Task: estimate the r²SCAN with HSE06's shift result for a-Hf₀.₅₇Si₀.₃₄Al₀.₀₉O₁.₃₅N₀.₄ (remark: a learned potential made the glass).
Answer: theoretical Tauc optical gap 4.40 eV and optical constant n at 633 nm 2.024

Q: What does r²SCAN with HSE06's shift give for a-Hf₀.₆₂Zr₀.₃₈O₁.₇₇N₀.₁₅ (remark: a learned potential made the glass)?
A: The theoretical Tauc optical gap is 4.37 eV and the optical constant n at 633 nm is 2.207.

Task: estimate the r²SCAN with HSE06's shift result for a-ZrO₂-Ta₂O₅-Al₂O₃ (21.4 mol% Ta₂O₅ and 4.4 mol% Al₂O₃, balance ZrO₂) (remark: a learned potential made the glass).
Answer: theoretical Tauc optical gap 4.92 eV and optical constant n at 633 nm 2.114

Task: estimate the r²SCAN with HSE06's shift result for amorphous Zr57Al33Hf10 oxide (remark: a learned potential made the glass).
Answer: theoretical Tauc optical gap 5.28 eV and optical constant n at 633 nm 2.042

Q: What does r²SCAN with HSE06's shift give for a-Si₀.₉₅Al₀.₀₅O₀.₇₃N₀.₈₃ (remark: a learned potential made the glass)?
A: The theoretical Tauc optical gap is 5.35 eV and the optical constant n at 633 nm is 1.794.

Q: What does r²SCAN with HSE06's shift give for a-GeO₂-ZrO₂-Bi₂O₃ (24.3 mol% ZrO₂ and 10.5 mol% Bi₂O₃, balance GeO₂) (remark: a learned potential made the glass)?
A: The theoretical Tauc optical gap is 4.58 eV and the optical constant n at 633 nm is 1.903.

Task: estimate the r²SCAN with HSE06's shift result for a-MgO-Al₂O₃-B₂O₃-SiO₂ (22.4 mol% Al₂O₃, 10.5 mol% SiO₂ and 9.2 mol% B₂O₃, balance MgO) (remark: a learned potential made the glass).
Answer: theoretical Tauc optical gap 5.32 eV and optical constant n at 633 nm 1.633

Q: What does r²SCAN with HSE06's shift give for amorphous La77Lu23 oxide (remark: a learned potential made the glass)?
A: The theoretical Tauc optical gap is 4.79 eV and the optical constant n at 633 nm is 2.058.

Task: estimate the r²SCAN with HSE06's shift result for a-Te₆₄Si₂₀Ge₁₆ (remark: a learned potential made the glass; this method failed a lab check: Tauc gap, between like materials).
Answer: theoretical Tauc optical gap 0.792 eV

Q: What does r²SCAN with HSE06's shift give for amorphous Ta₂O₅-doped HfO₂ (9.3 mol% Ta₂O₅) (remark: a learned potential made the glass)?
A: The theoretical Tauc optical gap is 5.07 eV and the optical constant n at 633 nm is 2.092.

Task: estimate the r²SCAN with HSE06's shift result for amorphous Si56Al25Zr19 oxynitride with 24% N (remark: a learned potential made the glass).
Answer: theoretical Tauc optical gap 4.28 eV and optical constant n at 633 nm 1.830

Task: estimate the r²SCAN with HSE06's shift result for a-Te₅₉Si₄₁ (remark: a learned potential made the glass; this method failed a lab check: Tauc gap, between like materials).
Answer: theoretical Tauc optical gap 1.18 eV

Task: estimate the r²SCAN with HSE06's shift result for amorphous Ge47S48Te5 (remark: a learned potential made the glass; this method failed a lab check: Tauc gap, between like materials).
Answer: theoretical Tauc optical gap 0.978 eV

Task: estimate the r²SCAN with HSE06's shift result for a-Ga₂O₃-HfO₂-Al₂O₃ (38.2 mol% Ga₂O₃ and 14.5 mol% Al₂O₃, balance HfO₂) (remark: a learned potential made the glass).
Answer: theoretical Tauc optical gap 4.63 eV and optical constant n at 633 nm 1.905

Q: What does r²SCAN with HSE06's shift give for a-HfO₂-Al₂O₃ (28.2 mol% Al₂O₃, balance HfO₂) (remark: a learned potential made the glass)?
A: The theoretical Tauc optical gap is 5.68 eV and the optical constant n at 633 nm is 1.956.

Task: estimate the r²SCAN with HSE06's shift result for a-Ta₂O₅-ZnO (37.4 mol% ZnO, balance Ta₂O₅) (remark: a learned potential made the glass).
Answer: theoretical Tauc optical gap 4.65 eV and optical constant n at 633 nm 2.086

Q: What does r²SCAN with HSE06's shift give for a-SiO₂-P₂O₅-Al₂O₃-B₂O₃ (15.2 mol% P₂O₅, 13.9 mol% Al₂O₃ and 3.3 mol% B₂O₃, balance SiO₂) (remark: a learned potential made the glass)?
A: The theoretical Tauc optical gap is 7.40 eV and the optical constant n at 633 nm is 1.474.

Q: What does r²SCAN with HSE06's shift give for a-HfO₂-TiO₂-Y₂O₃-SiO₂ (33.7 mol% TiO₂, 14.1 mol% SiO₂ and 8.7 mol% Y₂O₃, balance HfO₂) (remark: a learned potential made the glass)?
A: The theoretical Tauc optical gap is 4.31 eV and the optical constant n at 633 nm is 2.094.

Q: What does r²SCAN with HSE06's shift give for a-Si₀.₈₄B₀.₁₆O₀.₈₁N₀.₇₄ (remark: a learned potential made the glass)?
A: The theoretical Tauc optical gap is 5.18 eV and the optical constant n at 633 nm is 1.724.

Task: estimate the r²SCAN with HSE06's shift result for amorphous La29Te71 oxide (remark: a learned potential made the glass).
Answer: theoretical Tauc optical gap 3.74 eV and optical constant n at 633 nm 2.074

Task: estimate the r²SCAN with HSE06's shift result for amorphous Al83Sr17 oxide (remark: a learned potential made the glass).
Answer: theoretical Tauc optical gap 5.39 eV and optical constant n at 633 nm 1.670

Task: estimate the r²SCAN with HSE06's shift result for a-Si₀.₇₇Y₀.₂₃O₀.₄₇N₀.₉₅ (remark: a learned potential made the glass).
Answer: theoretical Tauc optical gap 4.42 eV and optical constant n at 633 nm 1.979

Task: estimate the r²SCAN with HSE06's shift result for a-Si₃₇Se₃₀As₂₈Sb₅ (remark: a learned potential made the glass; this method failed a lab check: Tauc gap, between like materials).
Answer: theoretical Tauc optical gap 1.39 eV

Q: What does r²SCAN with HSE06's shift give for a-BaO-Nb₂O₅-La₂O₃-SiO₂ (28 mol% Nb₂O₅, 9.3 mol% SiO₂ and 5.3 mol% La₂O₃, balance BaO) (remark: a learned potential made the glass)?
A: The theoretical Tauc optical gap is 4.92 eV and the optical constant n at 633 nm is 1.898.

Q: What does r²SCAN with HSE06's shift give for a-Ge₀.₂Te₀.₃Se₀.₅ (remark: a learned potential made the glass; this method failed a lab check: Tauc gap, between like materials)?
A: The theoretical Tauc optical gap is 1.04 eV.

Task: estimate the r²SCAN with HSE06's shift result for amorphous Zr92La8 oxide (remark: a learned potential made the glass).
Answer: theoretical Tauc optical gap 5.06 eV and optical constant n at 633 nm 2.165

Q: What does r²SCAN with HSE06's shift give for a-Se₄₉Ge₂₃Sb₂₂In₆ (remark: a learned potential made the glass; this method failed a lab check: Tauc gap, between like materials)?
A: The theoretical Tauc optical gap is 0.768 eV.

Task: estimate the r²SCAN with HSE06's shift result for amorphous Bi53Zr38Ta9 oxide (remark: a learned potential made the glass).
Answer: theoretical Tauc optical gap 3.37 eV and optical constant n at 633 nm 2.313

Task: estimate the r²SCAN with HSE06's shift result for a-HfO₂-GeO₂-Ta₂O₅ (40.5 mol% GeO₂ and 15.6 mol% Ta₂O₅, balance HfO₂) (remark: a learned potential made the glass).
Answer: theoretical Tauc optical gap 5.04 eV and optical constant n at 633 nm 1.950

Q: What does r²SCAN with HSE06's shift give for a-SiO₂-MgO-Al₂O₃ (30.5 mol% MgO and 13 mol% Al₂O₃, balance SiO₂) (remark: a learned potential made the glass)?
A: The theoretical Tauc optical gap is 6.19 eV and the optical constant n at 633 nm is 1.567.

Task: estimate the r²SCAN with HSE06's shift result for amorphous Y₂O₃/SrO-doped HfO₂ (12.4 mol% Y₂O₃ and 9 mol% SrO) (remark: a learned potential made the glass).
Answer: theoretical Tauc optical gap 5.50 eV and optical constant n at 633 nm 2.044

Q: What does r²SCAN with HSE06's shift give for amorphous Zr47Hf27Pb26 oxide (remark: a learned potential made the glass)?
A: The theoretical Tauc optical gap is 3.83 eV and the optical constant n at 633 nm is 2.198.